* Al$_{2}$GaIn$_{3}$P$_{6}$ (P3m1, trigonal), neutral In vacancy (V$_{\mathrm{In}}$) (site 1 of 3), 36-atom simulation cell: PBE0 theoretical energy gap between occupied and unoccupied states 0.000 eV, maximum local spin moment 0.101 μB